Computed values

At the r²SCAN+DMFT at 600 K with a fixed double counting, paramagnetic level, Ti4MnGa3 (space group P4/mmm) (double counting: fixed, bands: r2scan, kelvin: 600) shows a calculated paramagnetic-phase band gap from dynamical mean-field theory of 0.0 eV.
At the r²SCAN+DMFT at 600 K with a fixed double counting, paramagnetic level, LiNNi (space group Pmc21) (double counting: fixed, bands: r2scan, kelvin: 600) shows a calculated paramagnetic-phase band gap from dynamical mean-field theory of 0.0 eV, a correlation-induced mass enhancement calculated with DMFT of 1.33, a Sommerfeld constant per formula unit calculated within DMFT of 3.1 mJ/(mol K²), a DMFT long-time local moment along one axis in the paramagnetic state, maximum over sites of 0.11 μB and a max. local √⟨m_z²⟩ (DMFT) of 1.13 μB.
At the PBEsol+DMFT at 600 K with U = 5.4 eV and a fixed double counting, paramagnetic level, Ba5Nb2RbTe10 (space group I422) (u: 5.4, double counting: fixed, bands: pbesol, kelvin: 600) shows a calculated paramagnetic-phase band gap from dynamical mean-field theory of 0.0 eV, a correlation-induced mass enhancement calculated with DMFT of 1.39, a Sommerfeld constant per formula unit calculated within DMFT of 42.8 mJ/(mol K²), a DMFT long-time local moment along one axis in the paramagnetic state, maximum over sites of 0.48 μB and a max. local √⟨m_z²⟩ (DMFT) of 1.80 μB.
According to r²SCAN+DMFT at 600 K with a fixed double counting, paramagnetic, IrTcTi2 (space group Fm-3m) (double counting: fixed, bands: r2scan, kelvin: 600) has a calculated paramagnetic-phase band gap from dynamical mean-field theory of 0.0 eV, a correlation-induced mass enhancement calculated with DMFT of 1.08, a Sommerfeld constant per formula unit calculated within DMFT of 2.0 mJ/(mol K²), a DMFT long-time local moment along one axis in the paramagnetic state, maximum over sites of 0.00 μB and a max. local √⟨m_z²⟩ (DMFT) of 1.58 μB.
According to r²SCAN+DMFT at 600 K with a fixed double counting, paramagnetic, Ti4Nb2Mn6Ge (space group R-3m) (double counting: fixed, bands: r2scan, kelvin: 600) has a calculated paramagnetic-phase band gap from dynamical mean-field theory of 0.0 eV, a DMFT long-time local moment along one axis in the paramagnetic state, maximum over sites of 0.62 μB and a max. local √⟨m_z²⟩ (DMFT) of 2.14 μB.
According to PBEsol+DMFT at 600 K with a fixed double counting, paramagnetic, Mg2CrTiN4 (space group C2/m) (double counting: fixed, bands: pbesol, kelvin: 600) has a calculated paramagnetic-phase band gap from dynamical mean-field theory of 0.0 eV, a correlation-induced mass enhancement calculated with DMFT of 3.66, a Sommerfeld constant per formula unit calculated within DMFT of 30.2 mJ/(mol K²), a DMFT long-time local moment along one axis in the paramagnetic state, maximum over sites of 1.68 μB and a max. local √⟨m_z²⟩ (DMFT) of 2.38 μB.
At the r²SCAN+DMFT at 600 K, paramagnetic level, O3PbRh (space group Fd-3m) (double counting: following, bands: r2scan, kelvin: 600) shows a calculated paramagnetic-phase band gap from dynamical mean-field theory of 0.0 eV, a correlation-induced mass enhancement calculated with DMFT of 1.10, a Sommerfeld constant per formula unit calculated within DMFT of 13.3 mJ/(mol K²), a DMFT long-time local moment along one axis in the paramagnetic state, maximum over sites of 0.13 μB and a max. local √⟨m_z²⟩ (DMFT) of 1.32 μB.
At the r²SCAN+DMFT at 600 K with a fixed double counting, paramagnetic level, Pd6Se (space group Pnma) shows a calculated paramagnetic-phase band gap from dynamical mean-field theory of 0.0 eV, a correlation-induced mass enhancement calculated with DMFT of 1.08, a Sommerfeld constant per formula unit calculated within DMFT of 10.3 mJ/(mol K²), a max. local √⟨m_z²⟩ (DMFT) of 0.66 μB and a DMFT long-time local moment along one axis in the paramagnetic state, maximum over sites of 0.04 μB.
At the r²SCAN+DMFT at 600 K with a fixed double counting, paramagnetic level, BCFeY (space group Pmc21) (double counting: fixed, bands: r2scan, kelvin: 600) shows a calculated paramagnetic-phase band gap from dynamical mean-field theory of 0.0 eV, a DMFT long-time local moment along one axis in the paramagnetic state, maximum over sites of 0.90 μB and a max. local √⟨m_z²⟩ (DMFT) of 1.97 μB.
At the r²SCAN+DMFT at 600 K with a fixed double counting, paramagnetic level, H2Mn2Ti3 (space group I4/mmm) (double counting: fixed, bands: r2scan, kelvin: 600) shows a calculated paramagnetic-phase band gap from dynamical mean-field theory of 0.0 eV, a correlation-induced mass enhancement calculated with DMFT of 1.40, a Sommerfeld constant per formula unit calculated within DMFT of 22.7 mJ/(mol K²), a DMFT long-time local moment along one axis in the paramagnetic state, maximum over sites of 0.50 μB and a max. local √⟨m_z²⟩ (DMFT) of 1.96 μB.
At the r²SCAN+DMFT at 600 K with a fixed double counting, paramagnetic level, KN12Sr5Ti4V2 (space group P4mm) (double counting: fixed, bands: r2scan, kelvin: 600) shows a calculated paramagnetic-phase band gap from dynamical mean-field theory of 0.0 eV, a DMFT long-time local moment along one axis in the paramagnetic state, maximum over sites of 0.53 μB and a max. local √⟨m_z²⟩ (DMFT) of 1.67 μB.
At the r²SCAN+DMFT at 600 K with a fixed double counting, paramagnetic level, Mn3Nb2Zn (space group P63/mmc) (double counting: fixed, bands: r2scan, kelvin: 600) shows a calculated paramagnetic-phase band gap from dynamical mean-field theory of 0.0 eV, a DMFT long-time local moment along one axis in the paramagnetic state, maximum over sites of 0.83 μB and a max. local √⟨m_z²⟩ (DMFT) of 2.22 μB.